Simulation summary

compound, case, theory, remark, BE(Hf 4f7/2) relative to E_vac of the surface prior to adsorption (single-line experimental calibration) [eV]
surface-fluorinated (-111)-oriented monoclinic HfO2 (fluorine areal density 18.3 nm⁻²), "surface Hf atom (bonded to 3 O and 4 F, and to S of the adsorbate; 2.1 Å below the adsorbate-free surface's top heavy atom) beside intact adsorbed H2S, surface concentration Γ = 0.76 nm⁻²", r²SCAN ΔSCF on r²SCAN+rVV10 geometries, "its lab check passed, but had no case like this; the surface is metastable, as it has a lower form; its calibration, in a metal, may not carry over; a bond of the surface opens; less sure for a transition metal in a compound", 24.75